{"formula": "monoclinic C5H3NOS", "sg": "P2_1/c, #14", "xc": "r2SCAN+rVV10", "bulk modulus B0 [GPa]": 13}